Cu4In4Se5S3 (Imm2) by LDA (remark: doubtful: it includes the strain energy of another functional's geometry) -> E_f -0.46 eV/atom
Zn2HfSiO6 (R3) by LDA (remark: doubtful: it includes the strain energy of another functional's geometry) -> E_f -2.90 eV/atom
orthorhombic Te₂SeO₇ (Pmn2₁), free-standing 2D crystal, 1L by HSE06+D3(BJ) (remark: doubtful: it includes the strain energy of another functional's geometry) -> E_f -0.73 eV/atom
rhombohedral Ba₂Pt₆SiAs (R3̄m) by PBEsol -> E_f -0.70 eV/atom